When a neutral vacant P site in La6SnP2Se3 [P-1, No. 2] (36-atom supercell, referenced to the pure elements) is calculated with r2SCAN+SOC (remark: doubtful: it includes the strain energy of another functional's geometry), the E_form is 4.45 eV. When a Si atom occupying an As lattice site (4-fold site) in LaCoNiAs2 [Cmme, No. 67] (1/12 substitution) is calculated with r2SCAN+SOC, the ΔE_sub is 0.30 eV.